## SiH3SiHSiH3 on the Ni/Si-terminated NiSi(010) surface (b < a < c setting)
RPBE//rev-vdW-DF2 results
remark: the same calculation in rev-vdW-DF2 missed its lab check; the surface itself rearranges; a bond is so stretched that an adsorbate may be little more than its pieces; some starts fell apart, so it may be short-lived
formation energy (against SiH4(g) and H2(g)): -0.58 eV